optB88-vdW run on ordered Cd₀.₇₅Zn₀.₂₅S₀.₇₅Se₀.₂₅ in Cm, No. 8 (remark: doubtful: it includes the strain energy of another functional's geometry) finished: heat of formation = -0.8 eV per atom
AM05 run on ZrTaAlC in P6₃mc, No. 186 finished: heat of formation = -0.7 eV per atom